r2SCAN+rVV10 run on CuCdBS₃ (Cc, #9), (111) slab (remark: perhaps lowered by a distortion) finished: surface energy = 0.58 J/m2
r2SCAN run on ScInGa2S6 (P31), (01-11) surface finished: surface energy = 0.46 J/m2
r2SCAN+rVV10 run on ordered Mg₀.₁₂₅Zn₀.₈₇₅Te (F4̄3m, #216), (110) slab finished: surface energy = 0.44 J/m2
r2SCAN run on AgZn₃ (R3̄m, #166), (101̄7) slab finished: surface energy = 0.78 J/m2
r2SCAN run on Nb3W (Pmma), (001) surface finished: surface energy = 2.66 J/m2
r2SCAN run on ScHf₂ZrOs₄ (I4/mmm, #139), (101) slab finished: surface energy = 2.78 J/m2
r2SCAN run on LaTh₂CuAs₄ (I4̄2d, #122), (310) slab finished: surface energy = 1.16 J/m2
r2SCAN run on BaLaNb₂O₃N₃ (R3, #146), (21̄1̄3) slab finished: surface energy = 1.21 J/m2
r2SCAN+rVV10 run on Cd₃O₂Se (Cmcm, #63), (021) slab (remark: perhaps lowered by a distortion) finished: surface energy = 0.50 J/m2
r2SCAN+rVV10 run on Ba2Sr2AsPH2 (P21/m), (013) surface finished: surface energy = 0.64 J/m2
r2SCAN run on Rb2Mo2O7 (P-3m1), (10-10) surface finished: surface energy = 0.11 J/m2
r2SCAN run on AlSi₂C₂N (R3m, #160), (0001) slab (remark: may be polar) finished: surface energy = 3.78 J/m2
r2SCAN+U run on Zn₂Ni₃O₈ (C2/m, #12), (100) slab, non-spin-polarized finished: surface energy = 0.65 J/m2
r2SCAN run on Ta4Co4AlGe3 (P-43m), (221) surface, no spin finished: surface energy = 2.57 J/m2
r2SCAN run on Ga2OF4 (P-1), (010) surface finished: surface energy = 0.66 J/m2
r2SCAN+rVV10 run on BaAg₂P₄ (Fddd, #70), (133) slab finished: surface energy = 0.72 J/m2